Calculated properties

1. RuSi$_{2}$ (Fm$\bar{3}$m): r²SCAN cell volume per atom 14.9 A^3/atom
2. Ge$_{2}$SbTe$_{5}$Y (P3m1), P3m1 ordered phase, 10% dissimilar pairs: rVV10 cell volume per atom 32.1 A^3/atom
3. FeMnTe$_{2}$, two-dimensional crystal, uniaxial strain ε$_{yy}$ = +2%, y in-plane and ⊥ shortest lattice vector: PW91 magnetization M 0.95 Bohr magnetons per atom
4. rock-salt CHf (Fm$\bar{3}$m), +1% [001] uniaxial strain: PET-MAD-S 1.6 (machine-learned potential) (remark: without LO-TO splitting) highest optical phonon frequency at Γ 418 cm^-1
5. Co$_{5}$La (Cccm), -1.2% [010] uniaxial strain: LDA (remark: doubtful) electronic density of states near the Fermi level (within about 0.4 eV) 1.531 states/eV per atom, spin polarization near the Fermi level -47.06 %
6. InS (Fm$\bar{3}$m): LDA ΔH$_{f}$ -0.57 eV per atom; vs experimental value: InS (Pnnm): formation enthalpy -32 kcal/mol (298 K)
7. CdMnO$_{2}$ (R$\bar{3}$m), 15 GPa: PBE magnetization M 1.24 Bohr magnetons per atom
8. Mo2S3Te (Imm2), +1.6% uniaxial strain along [100]: PBE+D3(BJ) longest S–neighbour distance in the first coordination sphere 2.427 angstrom, mean lateral strain ε$_{lat}$ -0.307 %
9. NiRuSi$_{2}$ (P2$_{1}$), -2% [010] uniaxial strain: PBEsol cell volume per atom 11.9 A^3/atom
10. PbSSeSn (Pmm2), (001) in-plane biaxial strain of -2.25%: PBE cell length a 4.150 angstrom, b-axis lattice constant 5.886 angstrom, cell length c 4.494 angstrom, density ρ 6.610 g/cc, mean distance to the closest neighbouring atom 2.846 angstrom, shortest S–neighbor distance in the first coordination shell 2.736 angstrom
11. Ge$_{3}$Pt$_{8}$Si$_{5}$ (Pm): PET-OMAD-S (machine-learned potential) lowest zone-center optical phonon frequency (negative if imaginary) 22.12 cm^-1
12. Cu$_{5}$Mo (Cm): LDA avg. NN distance at the Cu site (12 neighbors) 2.545 angstrom